Task: estimate the r²SCAN with semicore states result for an O atom (bonded to 1 In and 3 Zn at 1.87 to 2.18 Å) in am-InGaZnO<sub>4</sub> (undefected host, quenched structure no. 4) (remark: such values missed their lab check; a learned potential made the glass; the sign means little, as η is near 1).
Answer: oxygen-17 quadrupolar coupling C_Q -2.34 MHz